[DD-PBE0] pyrite-type SiN₂: theoretical largest energy gap near the Fermi level = 6.984 eV, theoretical gap between the highest occupied and lowest unoccupied levels = 6.984 eV
[PBEsol] CoTiSi₄(11-20) surface [R-3m], 5.4 Å thick film: surface formation energy = 1.9 J/m^2
[r2SCAN] Ir₅Zr [P2/m]: incompressibility = 309 GPa
[PET-OMat-S+D3(BJ) (machine-learned potential)] Al₂In₂BAs₃P₂ [Cm]: incompressibility = 75 GPa